DFT results

1. La2SiP in Cmcm: Boltzmann equation in r2SCAN (remark: without scattering by electrons; metallic, and in good metals electrons carry most of the heat; the lattice part leaves out scattering by electrons, so may be too high) highest-to-lowest directional ratio of lattice thermal conductivity κl at 600 K obtained by solving the BTE with r2SCAN force constants 2.92, lowest directional κL at 600 K (r2SCAN, phonon BTE) 1.93 W m-1 K-1, directionally averaged lattice contribution to the thermal conductivity at 600 K (DFT, r2SCAN) 4.26 W m-1 K-1